Simulation summary

Formula, System, Functional, Remark, ΔBE(Ti 2p3/2) vs. the substrate peak [eV]
"chlorinated rutile TiO2(110), with 2.6 terminal Cl and 2.6 bridging Cl per nm²", "surface Ti atom (bonded to 5 O, and to O of the adsorbate; 2.5 Å below the adsorbate-free surface's top heavy atom) beside intact adsorbed EtOH, surface concentration Γ = 0.87 nm⁻²", HSE06 ΔSCF on r²SCAN+rVV10 geometries, "its lab check passed, but had no case like this; the substrate's Ti line converged slowly; less sure, as electrons probably drifted into a level that the hole pulls down; less sure for a transition metal in a compound", 0.11
bare C54-TiSi2(001), "Ti atom (bonded to 4 N, and to 2 Si of the surface) of intact adsorbed Ti(NMe2)4, coverage 0.64 per nm²", RPBE ΔSCF on r²SCAN+rVV10 geometries, "its lab check passed, but had no case like this; the thin slab distorts; the surface is metastable, as it has a lower form; partly dissociated, with a bond stretched by over 18%; less sure for a transition metal in a compound", 1.59